Simulation summary

## K2ZnGeO4 (Pca21)
r2SCAN + spin-orbit coupling results
valence spin splitting: 0.00 meV
conduction spin splitting: 0.00 meV

## C17H14Cl2N2O2 (P-1)
r2SCAN + spin-orbit coupling results
valence spin splitting: 0.00 meV
valence spin splitting coefficient α: 0.00 eV Å
conduction spin splitting: 0.00 meV
conduction spin splitting coefficient α: 0.00 eV Å

## C$_{12}$H$_8$Cl$_2$N$_2$O$_4$S (P$\bar{1}$)
r2SCAN + spin-orbit coupling results
valence spin splitting: 0.00 meV
valence spin splitting coefficient α: 0.00 eV Å
conduction spin splitting: 0.00 meV
conduction spin splitting coefficient α: 0.00 eV Å

## In5Br4Cl (R-3m)
r2SCAN + spin-orbit coupling results
valence spin splitting: 0.00 meV
valence spin splitting coefficient α: 0.00 eV Å
conduction spin splitting: 0.00 meV
conduction spin splitting coefficient α: 0.00 eV Å